First-principles data

| Crystal | System | Method | Remark | Areal density of contacts between lead in the film and ruthenium in the electrode [per nm²] | Length of the shortest contact between lead in the film and ruthenium in the electrode [Å] | Mean separation of film Pb and electrode Ru atoms in contact across the interface [Å] | Areal density of contacts between lead in the film and strontium in the electrode [per nm²] | Length of the shortest contact between lead in the film and strontium in the electrode [Å] | Mean separation of film Pb and electrode Sr atoms in contact across the interface [Å] |
|---|---|---|---|---|---|---|---|---|---|
| tetragonal PbTiO₃(001) film (space group P4mm) between two short-circuited RuO₂-terminated SrRuO₃(001) electrodes | 25 cation planes thick, ending in PbO, cubic perovskite SrRuO3 strained to fit the film, abrupt single-domain model, at the interface that the polarization points toward | r2SCAN+rVV10 | not checked against measurements | 26.6 | 3.26 | 3.26 | 6.6 | 3.85 | 3.85 |